Q: What does PBE+U give for the calcium iron titanium oxide CaFe2TiO6 in R3?
A: The net magnetic moment is 0.0 μB/atom.

Q: What does SevenNet-0 (machine-learned potential) give for the zirconium vanadium germanide ZrVGe4 in F222?
A: The bulk modulus is 118 GPa.